Calculations on CuTcN2 (P-6m2) with r2SCAN meta-GGA yield a mean atomic volume of 11 Å3/atom. Calculations on Mn2WGa (Fm-3m) with r2SCAN+rVV10 yield a mean atomic volume of 14 Å3/atom. Calculations on Zn2O (Cmc21) with r2SCAN meta-GGA yield an enthalpy of formation of -1.1 eV/atom. Calculations on SiI4 (I-42m) with HSE06 hybrid DFT yield a calculated minimum direct band gap of 3.71 eV. With derived from the RPA on the spins' coupling (on r2SCAN+U's orbitals), we obtain for CoCrF7 (P1) an EFM − E_AFM for the lowest antiparallel configuration (RPA) of 47 meV per magnetic atom. With r2SCAN meta-GGA, we obtain for YNiHfN3 (Imm2) a total magnetic moment per atom of 0.0 Bohr magnetons per atom. With r2SCAN meta-GGA, we obtain for Li5Al2CrNb2O10 (R-3m) a modulus of rigidity of 106 GPa and a tensile modulus of 259 GPa. With r2SCAN+rVV10, we obtain for RhAs2 (Pa-3) (nonmagnetic calculation) an enthalpy of formation of -0.4 eV/atom.